Q: What does PBEsol (partly with r²SCAN force constants) + T-matrix and Boltzmann transport give for Zn at an interstitial site (Znᵢ) in 4H-SiC (P6₃mc) (4H, q = +2, n_def = 1×10²⁰ cm⁻³, without phonon-carrier scattering, isotropic average) (remark: the same calculation in r2SCAN missed its lab check on dopants that give free carriers; the defect's scattering is probably a little low)?
A: The reduction of the lattice thermal conductivity at 300 K is 62 % and the added thermal resistivity at 300 K is 3.8 m K/kW.